Computed values

[HSE06] UPb2TeO8 (space group P21/c), neutral O vacancy (site 3 of 4), 24-atom cell: calculated E_gap (HOMO-LUMO) = 1.028 eV, total magnetic moment per cell = 2 μB, highest spin moment of any atom = 1.107 μB
[r²SCAN] Nb2Pt9Au (space group P4/mmm): unit cell dimension a = 3.983 Å, unit-cell parameter c = 11.90 Å
[r²SCAN+D3(BJ)] TaSn4Se10 (space group P-3m1), neutral Se vacancy (VSe) (site 4 of 5), 45-atom supercell (remark: doubtful: the cells may differ in a second way, such as a distortion that only some of them made, so their differences needn't come from the stated change): maximum host-atom displacement = 0.687 Å
[DD-RSH-CAM] Sc2Br2Cl (space group C2/m), neutral Li interstitial, 30-atom cell: calculated E_gap (HOMO-LUMO) = 0.000 eV
[PET-OMat-S (machine-learned potential)] (010)-oriented LiNd2O3H surface (space group Immm), 7.3 Å thick layer: surface formation energy = 0.91 J m⁻²
[r²SCAN] ordered Sn0.0625Ge0.75Si0.1875 (space group Pm): unit cell dimension a = 6.966 Å, unit-cell edge length b = 4.017 Å, unit-cell parameter c = 13.31 Å
[r²SCAN+SOC] Mn5Si3-type Y5Si3: D(E) averaged from about 0.4 eV below to about 0.4 eV above E_F = 0.565 states/eV per atom
[HSE06] epsilon-titanium(II) oxide, Ta substitutional on Ti (TaTi) (6-fold site), 1/18 substitution: D(E) averaged from about 0.4 eV below to about 0.4 eV above E_F = 0.209 states/eV per atom
[LDA] TiBiO4 (space group Cmcm): D(E) averaged from about 0.4 eV below to about 0.4 eV above E_F = 0.640 states/eV per atom
[HSE06] Sr2ScRuO6 (space group R-3), F substitutional on O (FO), 1/18 substitution (remark: not the ground state): calculated maximum gap around the Fermi energy = 0.653 eV, total magnetic moment per cell = 8 μB, highest spin moment of any atom = 1.835 μB
[HSE06] Be2SeTe (space group I-42d), (110) surface, 11.4 Å film: calculated VBM–CBM gap = 2.76 eV
[r²SCAN] ZrTi6Ge4 (space group R-3m): volume = 16.5 A^3/atom